Computed values

- gaseous YCl3(C2H4), name: trichloro(ethylene)yttrium: binary-encounter-Bethe (BEB) theory on Hartree-Fock orbitals with an ωB97M-V threshold (remark: not checked against measurements; Hartree-Fock's electronic state may differ from DFT's) Maxwellian-averaged ionization rate coefficient at an electron temperature of 2 eV 2.9e-16 m³/s, Maxwellian-averaged ionization rate coefficient at an electron temperature of 3 eV 3e-15 m³/s, Maxwellian-averaged ionization rate coefficient at an electron temperature of 5 eV 2.2e-14 m³/s, Maxwellian-averaged ionization rate coefficient at an electron temperature of 10 eV 1.2e-13 m³/s
- zb-Ga0.75Sc0.25N:Y with Y on 8.33% of cation sites, stress-free, Ga32Sc12Y4N48 SQS supercell, one configuration: r²SCAN+rVV10 V/N_cation 25.06 Å³
- amorphous SiO2 film surface with an areal OH density of 4.1/nm², tricarbonyl(trimethylenemethane)ruthenium adsorbed on a full inhibitor layer of trimethoxy(phenyl)silane (bound by SiPh(OMe)3 + H* → SiC8H11O2* + CH4O; 2.1 per nm²), lateral cell area: 1.45 nm²: optB88-vdW//r²SCAN+rVV10 (remark: not checked against measurements; one patch of a glass that a learned potential made; the slab has a lower form) energy change on adsorption of the intact molecule (negative if bound) -0.84 eV
- bare monoclinic HfO2(-111), ordered monolayer of the amine C10H6F17N (R-NH2 → RNH2*, R = 1H,1H,2H,2H-perfluorodecyl): optB88-vdW on rev-vdW-DF2 geometries (remark: not checked against measurements; a small difference, which magnifies errors) differential reaction energy per molecule from 2.29 to 3.44 molecules/nm² (negative = favorable) -1.8 eV
- silicon carbide (space group P6_3mc), phosphorus occupying the silicon site at a single Shockley fault with (3,1) stacking on the (0001) plane, 4H, Zhdanov sequence towards the Si face, q = +1: HSE06 on r²SCAN geometries (VASP) (remark: not checked against measurements; uncertain by about 0.005 eV from the potential step across the fault) energy change on moving the guest from a bulk cubic site on its lower-energy side of the polar fault to the site nearest the fault plane (negative if bound) 0.040 eV, energy change on moving the guest from a bulk cubic site on its lower-energy side of the polar fault to the lowest-energy site near the fault (negative if bound) -0.001 eV
- the reaction Al(acac)Cl2* → Al(acac)Cl* + Cl* on Al/Co-terminated CoAl(110), acac: acetylacetonate: optB88-vdW//rev-vdW-DF2 (remark: this method puts whole depositions too far uphill; the program warned about an electronic state) energy change of the surface reaction, each species adsorbed on its own -0.17 eV
- gas-phase reaction Zn(OtBu)2 + H2O → Zn(OH)(OtBu) + tBuOH: ωB97M-V//PBE0-D3(BJ) (remark: not checked against measurements) reaction enthalpy at 298 K 0.6 kJ/mol, Gibbs free energy of reaction at 298 K and 1 bar -11 kJ/mol, Gibbs free energy of reaction at 500 K and 1 bar -21 kJ/mol, Gibbs free energy of reaction at 700 K and 1 bar -31 kJ/mol
- bare Ru(0001) following chlorine adsorption, 11.9 × 10¹⁴ cm⁻² Cl added, removal of one surface atom as RuCl4(g), lateral cell area of 0.76 nm²: RPBE//r²SCAN+rVV10 (remark: not checked against measurements; an upper bound) energy cost of removal at the easiest site found, with any ligands abstracted from the surface 0.42 eV
- pristine AlN(10-10), surface Al atom (bonded to 3 N, and to O of the adsorbate; 0.1 Å below the adsorbate-free surface's top heavy atom) beside intact adsorbed EtOH, areal coverage of 1.08 per square nanometer: r²SCAN ΔSCF on r²SCAN+rVV10 geometries (remark: its lab check passed, but had no case like this; at best metastable, as a reacted form is lower) Al 2p3/2 BE shift from the substrate signal 0.62 eV, initial-state term of ΔEB(Al 2p3/2) relative to the substrate line 0.37 eV, Al 2p3/2 core-level shift from the substrate line (final-state part only) 0.25 eV
- clean Mo(110), surface Mo atom (bonded to 10 Mo, and to C of the adsorbate; level with the adsorbate-free surface's top heavy atom; one of 3 alike) beside the adsorbed product of the step AlMe3 → AlMe2* + Me*, areal coverage of 0.89 per square nanometer: RPBE ΔSCF on r²SCAN+rVV10 geometries (remark: its lab check passed, but had no case like this; the product may have lower forms) Mo 3d5/2 core-electron binding energy (CEBE) from EF on a scale anchored to one measured line 227.71 eV, Mo 3d5/2 BE shift from the substrate signal -0.19 eV
- gas-phase AlFCl fragmenting into AlF and atomic chlorine: CCSD(T)//ωB97X-D3(BJ) (remark: not checked against measurements) bond dissociation energy D_0 2.85 eV
- Si(111), with one F on each top Si atom, etch step (*Si)2SiF2 → the surface without it + SiF2(g) (SiF2 leaving; once the site has reacted with 1 F2), 1.15 nm² cell: rev-vdW-DF2//r²SCAN+rVV10 (remark: r2SCAN+rVV10 missed its lab check on barriers; a lower path may exist; an adsorbed atom starts beneath the surface) activation barrier 2.05 eV
- amorphous InGaZnO4 of low density (5.24 g/cm³), Zn atom (bonded to 4 O; 3.40 Å from the defect) at an O vacancy (charge +2; the missing O was bonded to 1 In, 1 Ga and 1 Zn; nearest metals In at 2.6 Å, Zn at 2.9 Å and Zn at 3.4 Å): r2SCAN (remark: such values missed their lab check; a learned potential made the glass; includes a lasting rearrangement of the glass) ⁶⁷Zn quadrupolar coupling constant C_Q -19.1 MHz, quadrupolar asymmetry 0.31
- a free-standing (001) film of 8 cation layers cut from rutile (P42/mnm) SnO2, bare: one-shot HSE06 on r²SCAN+rVV10 orbitals and geometries (remark: this method missed its lab check; the k-mesh can miss a band edge) ionization energy (IE) from the bulk VBM to the mean vacuum level of the two faces 7.56 eV
- gallium nitride, (N_i–B_Ga) defect complex, charge +2, spin 1/2, about Cs symmetry, nucleus: N with 1 N at 1.39 Å and 2 Ga at 2.00 to 2.01 Å, 1.39 Å from the atom with the most spin, mean of 2 alike: HSE06 ¹⁴N isotropic hyperfine coupling constant 2.34 MHz, dipolar hyperfine coupling T of ¹⁴N (A∥ = A_iso + 2T) 7.03 MHz, CQ(¹⁴N) 4.61 MHz, η_EFG 0.49, spin density integrated over the atom's Voronoi cell 0.119 electrons, integrated s spin density inside the atomic PAW sphere 0.002 electrons
- N dopant at the O site of amorphous Ga-Zn-O with cation ratio Ga:Zn = 1:1, O site, d(O–Ga) = 1.84, 1.89 Å and d(O–Zn) = 1.91 Å in the pristine structure, EF = E_CBM, chemical potentials from ½N2 and ½O2: HSE06 (relaxed in HSE06) (remark: a learned potential made the glass; not checked against measurements, and a related check on crystals missed; one site in one model) E^f (q = +1) 5.82 eV, E^f (q = 0) 4.28 eV, E^f (q = -1) 3.13 eV
- wurtzite AlN with hafnium substituted on 6.25% of cation sites and a compensating cation-vacancy concentration of 2.08% of cation sites, (0001)-oriented film at -3% biaxial strain, single Al44Hf3N48 special quasirandom structure: r²SCAN+rVV10 (remark: not checked against measurements) piezoelectrically stiffened longitudinal sound velocity along the c axis 10.28 km/s
- BF3 adsorbed on an amorphous Al2O3 surface carrying 7.2 F per nm², coverage 0.90 × 10¹⁴ cm⁻², molecular state: rev-vdW-DF2//r²SCAN+rVV10 (remark: not checked against measurements; one small patch, and a learned potential made the glass; the surface is metastable, as it has a lower form; a bond of the surface opens) binding energy to the surface (negative if bound) -1.20 eV
- dissociation of gaseous YCl3(OH2) into YCl3 and H2O: CCSD(T)//ωB97X-D3(BJ) (remark: not checked against measurements) bond dissociation energy D_0 1.20 eV
- added Rh atom in a-SiCN:H (H content 39 at.%), q = +1 e, averaged over the simulation cells: DD-PBE0 on r²SCAN geometries (remark: not checked against measurements; the glass is a bond-switching model; a lower path may be missing) Em for migration 10 Å away from the lowest-energy site 2.74 eV
- Ga_In defect in a free-standing InSe monolayer: HSE06 (remark: not checked against measurements) q = 0 formation energy w.r.t. solid Ga and solid In -0.04 eV
- bare Cu(100) following oxygen adsorption, 3.9 × 10¹⁴ cm⁻² O added, reaction O(g) → O(surface), lateral cell area of 1.01 nm²: rev-vdW-DF2//r²SCAN+rVV10 (remark: r2SCAN+rVV10 missed its lab check) cumulative average reaction energy up to this coverage, starting from zero -5.13 eV
- Ta(CH3)3Cl2* dissociation to Ta(CH3)2Cl2* + CH3* on Al3Ta(110)-Al: harmonic transition-state theory on r²SCAN+rVV10//rev-vdW-DF2 (remark: the same calculation in rev-vdW-DF2 missed its lab check on barriers; DFT didn't follow the whole path) common logarithm of the rate constant of the back reaction in s⁻¹ per site, at 300 °C and unit coverages -7.5, log10 of the reactive uptake coefficient per gas-surface collision at T = 300 °C -5.1
- COOH* dissociation into CO2* + H* on ScSi(010) (Sc/Si termination, c < a < b setting): optB88-vdW//rev-vdW-DF2 (remark: the same calculation in rev-vdW-DF2 missed its lab check; the program warned about an electronic state) barrier height from the adsorbed reactant to the transition state 0.94 eV